First-principles data

With DFT (PBEsol), we obtain for a single Ni atom adsorbed on Hf(0001) a shortest distance to an Hf atom at the most stable adsorption site of 2.48 Å, a height above the topmost atom of the clean surface at the most stable adsorption site of 1.72 Å, a Hirshfeld spin moment (absolute value) of the adsorbed atom at its global-minimum adsorption site of 0.00 μB and a ΔE(hcp − fcc) of 0.226 eV.